Computed values

At the r²SCAN on r²SCAN+rVV10 geometries level, a C atom (in a molecule with no bond to the surface; bonded to 3 H and Si; one of 3 alike) of intact adsorbed SiMe3(NEt2) on H_fcc/Ru(0001) at θ_H = 1 (coverage 0.99 per nm²) (remark: at best metastable, as a reacted form is lower) shows a Bader charge of C (ground state) of -0.74 e and a range of the initial-state C 1s shifts over the like atoms (highest less lowest) of 0.11 eV.
According to r²SCAN on r²SCAN+rVV10 geometries, a C atom (bonded to 2 O and C, and to W of the surface) of intact adsorbed CF3COOH on bare W(110) surface (coverage 0.88 per nm²) has a Bader charge of C (ground state) of 0.68 e, a Bader charge of C (with the core hole, counting its charge) of -0.07 e and an adsorbate's gain of Bader electrons with the core hole (which overstates the charge transfer) of 0.63.
At the r²SCAN on r²SCAN+rVV10 geometries level, a C atom (bonded to H, 2 C and Hf) of intact adsorbed HfCp(NMe2)3 on clean (0001) surface of β-Si$_{3}$N$_{4}$ (coverage 0.67 per nm²) (remark: the surface is metastable, as it has a lower form; partly dissociated, with a bond stretched by over 18%; at best metastable, as a reacted form is lower; less sure, as electrons probably drifted into a level that the hole pulls down) shows a Bader charge of C (with the core hole, counting its charge) of -1.31 e and an adsorbate's gain of Bader electrons with the core hole (which overstates the charge transfer) of 0.24.
At the r²SCAN on r²SCAN+rVV10 geometries level, a C atom (bonded to H, 2 C and Zr; one of 5 alike) of intact adsorbed ZrCp(NMe2)3 on surface-fluorinated ($\bar{1}$11)-oriented monoclinic HfO$_{2}$ (fluorine areal density 18.3 nm⁻²) (coverage 0.76 per nm²) (remark: the surface is metastable, as it has a lower form; partly dissociated, with a bond stretched by over 18%; a bond of the surface opens) shows a Bader charge of C (ground state) of -0.17 e, a Bader charge of C (with the core hole, counting its charge) of -1.28 e, an adsorbate's gain of Bader electrons with the core hole (which overstates the charge transfer) of 0.09 and a range of the initial-state C 1s shifts over the like atoms (highest less lowest) of 0.39 eV.
According to r²SCAN on r²SCAN+rVV10 geometries, a C atom (bonded to 2 H, O and C; one of 4 alike) of intact adsorbed Si(OEt)4 on bare (001) surface of C54-TiSi$_{2}$ (coverage 0.64 per nm²) (remark: the thin slab distorts; the surface is metastable, as it has a lower form) has a Bader charge of C (ground state) of 0.53 e, a Bader charge of C (with the core hole, counting its charge) of -0.59 e, an adsorbate's gain of Bader electrons with the core hole (which overstates the charge transfer) of 0.48 and a range of the initial-state C 1s shifts over the like atoms (highest less lowest) of 0.36 eV.
According to r²SCAN on r²SCAN+rVV10 geometries, a C atom (bonded to 3 H and C) of intact adsorbed EtSH on bare amorphous Al2O3 (coverage 0.90 per nm²) (remark: one small patch, and a learned potential made the glass; at best metastable, as a reacted form is lower) has a Bader charge of C (ground state) of 0.00 e, a Bader charge of C (with the core hole, counting its charge) of -1.14 e and an adsorbate's gain of Bader electrons with the core hole (which overstates the charge transfer) of 0.08.
At the r²SCAN on r²SCAN+rVV10 geometries level, a C atom (bonded to 2 C and F) of intact adsorbed hexafluorobutadiene on bare AlN(10$\bar{1}$0) surface (coverage 1.08 per nm²) (remark: at best metastable, as a reacted form is lower; less sure, as electrons probably drifted into a level that the hole pulls down) shows a Bader charge of C (with the core hole, counting its charge) of -0.66 e and an adsorbate's gain of Bader electrons with the core hole (which overstates the charge transfer) of 0.30.
At the r²SCAN on r²SCAN+rVV10 geometries level, a C atom (in C4H13N2OZr; bonded to 3 H and N; one of 4 alike) of the adsorbed product of the step O-Zr(NMe2)3* + H2O → O-Zr(NMe2)2(OH)* + HNMe2 (earlier: Zr(NMe2)4 binds at O-H and loses NMe2 as HNMe2) on hydroxylated (0001) surface of hexagonal La$_{2}$O$_{3}$ with 10.0 OH groups per nm² (coverage 0.83 per nm²) (remark: one of several forms of this termination; the surface is metastable, as it has a lower form; the product may have lower forms) shows a Bader charge of C (ground state) of 0.37 e and a range of the initial-state C 1s shifts over the like atoms (highest less lowest) of 0.28 eV.
According to r²SCAN on r²SCAN+rVV10 geometries, a C atom (in C10H26MoN3O; bonded to 3 H and N; one of 2 alike) of the adsorbed product of the step O-Mo(NtBu)2(NMe2)* + H2O → O-Mo(NtBu)(NHtBu)(NMe2)(OH)* (earlier: Mo(NtBu)2(NMe2)2 binds at O-H and loses NMe2 as HNMe2) on α-cristobalite SiO$_{2}$ (101) with silanol number α$_{OH}$ = 4.9 nm⁻² (single silanols) (coverage 0.61 per nm²) (remark: the product may have lower forms) has a Bader charge of C (ground state) of 0.32 e, a Bader charge of C (with the core hole, counting its charge) of -0.77 e, an adsorbate's gain of Bader electrons with the core hole (which overstates the charge transfer) of 0.10 and a range of the initial-state C 1s shifts over the like atoms (highest less lowest) of 0.13 eV.
At the r²SCAN on r²SCAN+rVV10 geometries level, a C atom (bonded to O and 2 C, and to N of the surface) of intact adsorbed hexafluoroacetylacetone (enol) on bare GaN(10$\bar{1}$0) surface (coverage 1.01 per nm²) (remark: at best metastable, as a reacted form is lower) shows a Bader charge of C (ground state) of 0.98 e, a Bader charge of C (with the core hole, counting its charge) of -0.09 e and an adsorbate's gain of Bader electrons with the core hole (which overstates the charge transfer) of 0.63.
At the r²SCAN on r²SCAN+rVV10 geometries level, a C atom (in C6H5CoO; bonded to H, 2 C and Co; one of 5 alike) of the adsorbed product of the step CoCp(CO)2 → Co(C5H5)(CO)* + CO* on bare Cu(111) (coverage 1.14 per nm²) (remark: not fully relaxed in its magnetic state; the product may have lower forms) shows a Bader charge of C (ground state) of -0.11 e, a Bader charge of C (with the core hole, counting its charge) of -1.25 e, an adsorbate's gain of Bader electrons with the core hole (which overstates the charge transfer) of 0.77 and a range of the initial-state C 1s shifts over the like atoms (highest less lowest) of 0.11 eV.
According to r²SCAN on r²SCAN+rVV10 geometries, a C atom (bonded to 3 H and Pt, and to Rh of the surface) of intact adsorbed Pt(MeCp)Me3 on bare Rh(111) (coverage 1.01 per nm²) (remark: partly dissociated, with a bond stretched by over 18%) has a Bader charge of C (ground state) of -0.29 e, a Bader charge of C (with the core hole, counting its charge) of -1.09 e and an adsorbate's gain of Bader electrons with the core hole (which overstates the charge transfer) of 0.74.
According to r²SCAN on r²SCAN+rVV10 geometries, a C atom (bonded to 2 H, N and C; one of 4 alike) of intact adsorbed Hf(NEtMe)4 on clean, distorted cubic TaN(100) surface (coverage 0.65 per nm²) (remark: the thin slab distorts; the surface is metastable, as it has a lower form; the hole is probably overscreened in this small cell) has a Bader charge of C (with the core hole, counting its charge) of -0.76 e and an adsorbate's gain of Bader electrons with the core hole (which overstates the charge transfer) of 0.54.
At the r²SCAN on r²SCAN+rVV10 geometries level, a C atom (bonded to 3 H and C; 2.1 Å above the adsorbate-free surface's top heavy atom; one of 2 alike) of intact adsorbed GaEt3 on clean ($\bar{1}$11) face of ZrO$_{2}$ in the monoclinic phase (coverage 0.75 per nm²) shows a Bader charge of C (ground state) of 0.01 e, a Bader charge of C (with the core hole, counting its charge) of -1.09 e, an adsorbate's gain of Bader electrons with the core hole (which overstates the charge transfer) of 0.10 and a range of the initial-state C 1s shifts over the like atoms (highest less lowest) of 0.06 eV.
According to r²SCAN on r²SCAN+rVV10 geometries, a C atom (in C2H6N; bonded to 3 H and N; one of 2 alike) of the adsorbed product of the step ZrCp(NMe2)3 → Zr(C5H5)(NMe2)2* + NMe2* on bare TiN(100) surface (coverage 0.86 per nm²) (remark: the program warned about the relaxation's electronic state; the product may have lower forms) has a Bader charge of C (ground state) of 0.36 e.
At the r²SCAN on r²SCAN+rVV10 geometries level, a C atom (bonded to 3 H and C) of intact adsorbed EtNH2 on bare RuAl(110) surface (coverage 1.00 per nm²) shows a Bader charge of C (ground state) of 0.06 e, a Bader charge of C (with the core hole, counting its charge) of -1.11 e and an adsorbate's gain of Bader electrons with the core hole (which overstates the charge transfer) of 0.37.